First-principles data

r2SCAN ΔSCF predicts that a pair made of a F substitutional on O and a C substitutional on O in baddeleyite (ZrO<sub>2</sub>) (charge -1, on the O site with 4 Zr at 2.15 to 2.27 Å and the O site with 3 Zr at 2.05 to 2.16 Å, atom: Zr with 5 O at 2.08 to 2.29 Å, 1 C at 2.12 Å and 1 F at 2.35 Å, 2.1 Å from the defect) (remark: such values missed their lab check, which had only other elements) has an E<sub>B</sub>(Zr 3d) − E<sub>B</sub>(Zr 3d, perfect crystal) of -1.16 eV, an initial-state term of ΔE<sub>B</sub>(Zr 3d) (defective minus perfect crystal) of -0.78 eV and a core-hole screening component of the zirconium 3d XPS chemical shift vs. the defect-free crystal of -0.38 eV.